r2SCAN meta-GGA gives CaLa3Ni14 (space group R3m) an E_f of -0.23 eV atom⁻¹.
r2SCAN+rVV10 predicts that RbCuTe (space group C2/m) has an E_f of -0.69 eV atom⁻¹.
r2SCAN meta-GGA predicts that Y6IrS5 (space group C2/m) has an E_f of -2.05 eV atom⁻¹.
r2SCAN meta-GGA predicts that NiOTe (space group P4/nmm) has an E_f of -0.50 eV atom⁻¹.
r2SCAN meta-GGA gives Y8FeAg2 (space group C2/m) an E_f of -0.05 eV atom⁻¹.
r2SCAN+U predicts that Li2Mn2OF6 (space group P-1) has an E_f of -2.81 eV atom⁻¹.
r2SCAN meta-GGA gives MoMn2Ni9 (space group P4/mmm) an E_f of -0.13 eV atom⁻¹.
r2SCAN meta-GGA gives Mg8NiZn2 (space group C2/m) an E_f of -0.04 eV atom⁻¹.
r2SCAN meta-GGA gives VMo5Rh6 (space group Immm) an E_f of -0.22 eV atom⁻¹.
r2SCAN meta-GGA gives HfAu2Zn (space group P63/mmc) an E_f of -0.44 eV atom⁻¹.
r2SCAN meta-GGA predicts that Sc5CP2 (space group Pbam) has an E_f of -1.08 eV atom⁻¹.
r2SCAN meta-GGA gives Na2HTeSO5F3 (space group P21/c) an E_f of -1.91 eV atom⁻¹.
r2SCAN meta-GGA gives TiAl (titanium aluminide) (space group Cmcm) an E_f of -0.39 eV atom⁻¹. In experiments on TiAl (L10 (γ), P4/mmm), the formation enthalpy is -75.3 kJ/mol (298 K).
r2SCAN meta-GGA predicts that Co7Ir3 (space group C2/m) has an E_f of 0.04 eV atom⁻¹.
r2SCAN meta-GGA predicts that V12Ni (space group R-3m) has an E_f of 0.05 eV atom⁻¹.
r2SCAN meta-GGA gives LaZn2AsN (space group Cmcm) an E_f of -0.71 eV atom⁻¹.